With r2SCAN+rVV10, we obtain for the band of the rock of CH3 bonded to Si (mixed with the antisymmetric Si-C stretch of CH3 bonded to Si; the 2nd highest in wavenumber of 3 such; 2 modes per cell) at the reacting site after the step O-H* + SiMe3Cl → O-SiMe3* + HCl on amorphous SiO2 with 4.1 OH/nm² (1.5 nm² per periodic cell) (remark: not checked against measurements; one small patch, and a learned potential made the glass; the product may have lower forms) an IR band intensity per simulation cell (electric field along the surface normal) of 13 km/mol.
With rev-vdW-DF2, we obtain for the band of the Ge-H stretch of GeH bonded to three Si (one mode per cell) at the reacting site before the step I* + H* → HI(g) (at facing atoms of two dimer rows (Si-I and Ge-H)) on Si(001)-(2×1) slab with the remaining surface sites passivated by hydrogen (2.4 nm² per periodic cell) (remark: not checked against measurements) an IR band intensity per simulation cell (electric field along the surface normal) of 18 km/mol.